First-principles data

With HSE06 hybrid DFT, we obtain for the (102) surface of ZrS3 [P2_1/m, #11] (top layer S, then S, Zr, S, S, S and S, from the bulk band edges) an electron affinity χ of 4.44 eV.
With r2SCAN+rVV10, we obtain for the (101) surface of Cu2InAlTe4 [I-4, #82] (top layer Cu, then Te, from the bulk band edges) an electron affinity χ of 3.92 eV.
Calculations on the (100) surface of zinc-blende BP [F-43m] (ending in half a plane of P over B, from the bulk band edges) with r2SCAN meta-GGA yield an electron affinity χ of 4.54 eV.
Calculations on the (001) surface of La5MgRe3O16 [P-1] (ending in half a plane of La over O, from the bulk band edges) with r2SCAN meta-GGA yield an electron affinity χ of 3.68 eV.